{"formula": "rock-salt potassium chloride", "measured": "refractive index = 1.49 (at 1064 nm), electronic permittivity = 2.1 (NaCl type, infrared reflectivity oscillator fit)", "xc": "r2SCAN+rVV10 shifted to the HSE06 gap", "refractive index at long wavelengths": 1.54, "electronic permittivity": 2.38, "refractive index at 589 nm": 1.56, "Abbe number": 51, "onset of direct absorption at 1 per μm [eV]": 6.61, "calculated onset above band gap [eV]": 0.01}
{"formula": "Ni2PdF6", "sg": "P42/mnm", "xc": "r2SCAN+U", "field gradient Vzz (Ni) [×10²¹ V/m²]": -0.77, "field gradient's asymmetry (Ni)": 0.07, "quadrupole coupling size (Ni) [MHz]": 3.00, "highest NQR line (Ni) [MHz]": 1.50}